Computed values

Q: What does DFT (r2SCAN) give for substitutional Fe on the Si site (Fe(Si)) in sinoite (Si2N2O) (most stable configuration of each charge state) (remark: not checked against measurements)?
A: The trap level E_t − E_v (0/-1) is 1.05 eV, the pressure coefficient of ε(0/-1) − E_V is 43 meV/GPa and the pressure coefficient of E_C − ε(0/-1) is 23 meV/GPa.

Task: estimate the HISS result for Pt on Ga's site in CuAu-I ordered InGaAs2 (P-4m2) (net spin 0 μB at charge +1 and 1 μB at charge 0) (remark: the spin is unsure; this method missed its lab check).
Answer: trap level E_t − E_v (+1/0) 0.16 eV and trap depth E_c − E_t (+1/0) 0.78 eV

Q: What does r2SCAN with HSE06 band edges give for Cd at a substitutional site (Cd(C)) in C (Fd-3m, cubic) (remark: the host's gap may be too narrow)?
A: The trap level E_t − E_v (+1/0) is 1.79 eV, the trap depth E_c − E_t (+1/0) is 3.51 eV, the trap level E_t − E_v (0/-1) is 2.70 eV and the trap depth E_c − E_t (0/-1) is 2.60 eV.

Task: estimate the r2SCAN+rVV10 with HSE06 band edges result for substitutional Ce on the W site (Ce(W)) in 2H-WS2 (remark: less sure for a partly filled d or f shell; not checked against measurements).
Answer: trap level E_t − E_v (-1/-2) 0.81 eV and trap depth E_c − E_t (-1/-2) 0.77 eV